First-principles data

HSE06 gives the orthorhombic V5Ir (100) surface (Cmmm, orthorhombic) (film thickness 4.3 Å) (remark: doubtful: it includes the strain energy of another functional's geometry) a surface energy of 3.0 J/m2.

r2SCAN+D3(BJ)-ATM gives the tetragonal VPt (101) surface (P4/mmm, tetragonal) (film thickness 6.6 Å) a surface energy of 2.6 J/m2.

GAM gives the (10-10) surface of Ta4W2Mo3 (P-3m1) (15.6 Å film) (remark: doubtful: it includes the strain energy of another functional's geometry) a surface energy of 3.9 J/m2.

SOGGA gives the (110) surface of CsClF (I4/mmm) (6.0 Å film) (remark: doubtful: it includes the strain energy of another functional's geometry) a surface energy of 0.1 J/m2.

HSE06 predicts that the trigonal Zr2Ni4GaSb (10-10) surface (P-3m1, trigonal) (film thickness 3.6 Å) (remark: doubtful: it includes the strain energy of another functional's geometry) has a surface energy of 2.3 J/m2.

SevenNet-0 (machine-learned potential) predicts that the (110) surface of AgSnSb (F-43m) (11.9 Å film) has a surface energy of 0.2 J/m2.

optB88-vdW gives the trigonal KRhSe2 (10-10) surface (P-3m1, trigonal) (film thickness 16.5 Å) (remark: doubtful: it includes the strain energy of another functional's geometry) a surface energy of 0.7 J/m2.

PBEsol+D3(BJ) gives the (010) surface of GaAlSSe2 (Cc) (23.0 Å film) (remark: doubtful: it includes the strain energy of another functional's geometry) a surface energy of 0.6 J/m2.

r2SCAN predicts that the (010) surface of AgZnGaS3 (Cm) (5.7 Å film) has a surface energy of 0.5 J/m2.

LDA predicts that the Cu3Au-type PtCu3 (111) surface (film thickness 4.2 Å) (remark: doubtful: it includes the strain energy of another functional's geometry) has a surface energy of 1.9 J/m2.

BLYP predicts that the tetragonal ScRhAu2 (100) surface (I-4m2, tetragonal) (film thickness 8.1 Å) (remark: doubtful: it includes the strain energy of another functional's geometry) has a surface energy of 1.2 J/m2.

r2SCAN+SOC predicts that the orthorhombic Ca2SnSe4 (010) surface (Pbam, orthorhombic) (film thickness 11.7 Å) (remark: doubtful: it includes the strain energy of another functional's geometry) has a surface energy of 0.6 J/m2.

r2SCAN+SOC gives the (11-20) surface of CaTaN2 (R-3m) (9.4 Å film) a surface energy of 1.9 J/m2.

BEEF-vdW predicts that the orthorhombic Cd4ZnSe2Te3 (010) surface (Imm2, orthorhombic) (film thickness 8.8 Å) (remark: doubtful: it includes the strain energy of another functional's geometry) has a surface energy of 0.3 J/m2.

r2SCAN predicts that the tetragonal Zr2TaFe (110) surface (P4mm, tetragonal) (film thickness 6.6 Å) has a surface energy of 1.9 J/m2.

PET-OMat-S (machine-learned potential) gives the tetragonal Hf5Fe4Cu (101) surface (P4/mmm, tetragonal) (film thickness 9.1 Å) a surface energy of 2.3 J/m2.

r2SCAN+SOC predicts that the monoclinic In4GaAs3Sb2 (010) surface (Cm, monoclinic) (film thickness 4.4 Å) (remark: doubtful: it includes the strain energy of another functional's geometry) has a surface energy of 0.4 J/m2.

PET-OMat-S (machine-learned potential) gives the orthorhombic FeCo6Ga5 (010) surface (Cmmm, orthorhombic) (film thickness 6.0 Å) a surface energy of 1.4 J/m2.

HSEsol+SOC gives the hexagonal VNiGa (11-20) surface (P63/mmc, hexagonal) (film thickness 8.2 Å) (remark: doubtful: it includes the strain energy of another functional's geometry) a surface energy of 2.1 J/m2.

LDA gives the orthorhombic V11Mo (001) surface (Immm, orthorhombic) (film thickness 6.3 Å) (remark: doubtful: it includes the strain energy of another functional's geometry) a surface energy of 3.0 J/m2.

MACE-MPA-0 (machine-learned potential) predicts that the rhombohedral PtNi2Cu3 (0001) surface (R-3m, rhombohedral) (film thickness 18.8 Å) has a surface energy of 1.2 J/m2.

PBEsol predicts that the D019 Ti3Sn (10-10) surface (film thickness 15.2 Å) has a surface energy of 1.7 J/m2.

SevenNet-0 (machine-learned potential) gives the trigonal RhNi2Te6 (11-20) surface (P-31m, trigonal) (film thickness 10.1 Å) a surface energy of 0.3 J/m2.

HSE06 gives the (100) surface of Y2Cu2O5 (C2/m) (11.5 Å film) (remark: doubtful: it includes the strain energy of another functional's geometry) a surface energy of 0.7 J/m2.

r2SCAN+rVV10 gives the tetragonal Ti3TaCoAl5 (110) surface (P4mm, tetragonal) (film thickness 5.9 Å) (remark: doubtful: it includes the strain energy of another functional's geometry) a surface energy of 2.2 J/m2.

r2SCAN gives the tetragonal HfNbTi3C5 (110) surface (I4mm, tetragonal) (film thickness 6.6 Å) a surface energy of 1.7 J/m2.

r2SCAN predicts that the L21 Zr2TiAl (110) surface (film thickness 7.2 Å) has a surface energy of 1.7 J/m2.

HSE06 gives the tetragonal Mg2Pt4Pd2B (101) surface (I4/mmm, tetragonal) (film thickness 13.9 Å) (remark: doubtful: it includes the strain energy of another functional's geometry) a surface energy of 1.7 J/m2.

WC gives the (100) surface of CsHg2InSe4 (I222) (13.7 Å film) (remark: doubtful: it includes the strain energy of another functional's geometry) a surface energy of 0.3 J/m2.

PBEsol predicts that the (010) surface of SrRh2B2 (Fddd) (9.3 Å film) has a surface energy of 1.8 J/m2.

r2SCAN+D3(BJ)-ATM gives the (100) surface of GaAl2BN4 (I-4) (10.6 Å film) (remark: doubtful: a missing or small moment may come from starting with too little spin, or none) a surface energy of 5.2 J/m2.

PBEsol predicts that the orthorhombic Ir5Rh (110) surface (Amm2, orthorhombic) (film thickness 6.9 Å) has a surface energy of 3.0 J/m2.